Simulation summary

LDA on r2SCAN+rVV10 geometries gives a free-standing (100) film of 6 cation layers cut from polar orthorhombic (Pca21) Hf0.5Zr0.5O2 (polar axis c, Hf and Zr in alternate planes, 1×2 cell, bare, doped with 1 N for O and 1 F for O per 51 Å² cell, dopants in the second cation layer at the face with the lower vacuum level before doping) (remark: not checked against measurements; the doped film is only metastable) a nitrogen dissolution energy (HF + NH3 in, H2O out) of 1.765 eV per N and a doping-induced change in the vacuum-level step (face with the higher undoped vacuum level minus face with the lower) of 0.34 eV. r2SCAN on r2SCAN+rVV10 geometries predicts that a vacuum-separated HfO2 (001) slab containing 6 cation planes and constructed from the antipolar orthorhombic structure (space group Pbca) (indexed on a 10.0 × 5.2 × 5.0 Å cell, bare, doped with 2 N for O and 1 O vacancy per 52 Å² cell, dopants in the middle layers) (remark: not checked against measurements; includes a rearrangement of a face) has an energy to dissolve nitrogen, consuming NH3 and producing H2O of 3.220 eV per N and a doping-induced change in vacuum-level offset (absolute value) of 2.31 eV.